Calculated properties

We ran r²SCAN+rVV10 with HSE06 band edges on F on O's site in S2I2O11 [P21/c] (site 4e at 0.08 0.67 0.68) and found that its zero-phonon line for hole capture in charge state -1 is 2.68 eV, its d_FC (hole capture, initial charge state -1) is 1.20 eV, its mean energy of the phonons coupled to hole capture by a centre of charge -1 is 37 meV, its classical activation energy for non-radiative capture of a hole by the defect with charge -1 is 0.46 eV, its free-to-bound emission peak (radiative hole capture, initial q = -1) is 1.48 eV and its emission linewidth at 300 K for hole capture by the -1 charge state is 0.63 eV.
When an interstitial hydrogen atom (H_i) in Cu2MgO4 [I41/a, no. 88] is calculated with r²SCAN with HSE06 band edges, the trap level E_t − E_v (+/0) is 2.00 eV and the trap depth E_c − E_t (+/0) is 0.12 eV.
When Cl on O's site in Bi2MgO6 [P42/mnm] (site 4f at 0.3 0.3 0, in equilibrium with the phases into which the crystal would decompose) is calculated with r²SCAN with HSE06 band edges (remark: further charges may be stable), the midgap formation energy is 1.79 eV.
We ran DFT-HSE06 on substitutional lithium on the zinc site adjacent to substitutional fluorine on the oxygen site (LiZn–FO) in wurtzite ZnO (remark: a level of Li_Zn(0) may be missing; Li_Zn probably holds its hole too weakly here) and found that its E_b (Fermi level at the valence band maximum, positive if bound) is 0.77 eV and its E_b (neutral pair from neutral constituents, positive if bound) is 3.30 eV.
When S vacancy in MgHg2S3 [Imm2] (site 4d at 0 0.16 0.25, in the growth that favours it most) is calculated with r²SCAN+rVV10 with HSE06 band edges, the midgap formation energy is 1.15 eV.
When MgHg2Se3 (132) [Imm2, no. 44] (MgHg2Se3-terminated, with MgHg2Se3 beneath, from the bulk band edges) is calculated with r²SCAN+rVV10, the ionization potential is 5.78 eV.
We ran DFT-HSE06 on substitutional iron on the gallium site adjacent to substitutional aluminum on the gallium site (FeGa–AlGa) in wurtzite GaN and found that its E_b (Al_Ga⁰ + Fe_Ga⁰ ⇌ (Al_Ga-Fe_Ga)⁰, positive if bound) is 0.01 eV and its E_b (Al_Ga⁰ + Fe_Ga⁻ ⇌ (Al_Ga-Fe_Ga)⁻, positive if bound) is 0.03 eV.
When Na2Ir(OH)6 (111) [P-1, no. 2] (terminated by 3 H, with 3 O beneath, from the bulk band edges) is calculated with r²SCAN+rVV10, the ionization potential is 3.28 eV.
We ran DFT-r2SCAN on substitutional silicon on the scandium site adjacent to substitutional silicon on the scandium site (SiSc–SiSc) in cubic Sc2O3 and found that its lowest calculated energy vs. the NN pair (charge +2, separation 4.92 Å) is 0.72 eV and its lowest calculated energy vs. the NN pair (charge +2, separation 4.97 Å) is 0.55 eV.
We ran DFT-HSE06 on La6ZnGe2S14 (11-20) [P3, no. 143] (La-terminated, with LaS beneath, from the bulk band edges) and found that its electron affinity (EA) is 1.98 eV.
When Er2Fe2Si2C (100) [C2/m, no. 12] (terminated by a half-occupied layer of C, with Er beneath) is calculated with DFT-r2SCAN, the workfunction is 3.08 eV.
We ran r²SCAN+U on NaFe(SO4)F·2H2O (100) [P21/m, no. 11] (terminated by 2 H, with Na beneath) and found that its specific surface energy is 0.31 J m⁻².
We ran DFT-r2SCAN on IrAl3 (0001) [P63/mmc, no. 194] (Al-terminated, with IrAl beneath) and found that its specific surface energy is 1.52 J m⁻².
When SnP2O3Cl8 (100) [P-1, no. 2] (Cl-terminated, with Cl and Cl beneath, from the bulk band edges) is calculated with r²SCAN+rVV10, the ionization potential is 7.30 eV.
When an interstitial nitrogen atom adjacent to substitutional sulfur on the oxygen site (N_i–S_O) in m-HfO2 is calculated with DFT-HSE06 (remark: S_O–N_i(+5) can rearrange into a lower defect; S_O–N_i(+5) may not be converged; S_O–N_i can rearrange into a lower defect; a level of S_O–N_i may be missing), the metastable trap level E_t − E_v (5+/4+) is 1.19 eV and the metastable trap depth E_c − E_t (5+/4+) is 4.49 eV.
When CuCo(PO4)2 (10-1) [P21/m, no. 11] (terminated by 3 O, with Co beneath) is calculated with DFT-r2SCAN, the site-projected magnetic moment of the outermost Co atoms is 2.82 Bohr magnetons.